Computed values

With PBE+D3(BJ), we obtain for a nanosheet of monoclinic ordered Bi₂S₁.₅Se₁.₅ (No. 12) (thickness of 2 layers) an energy of cleavage of 0.37 J m-2. Calculations on a (010) slab of monoclinic MnSbS₂Br (No. 12) (d_slab = 5.7 Å) with GGA-PBE (remark: doubtful: it includes the strain energy of another functional's geometry) yield an E_surf of 0.52 J m-2.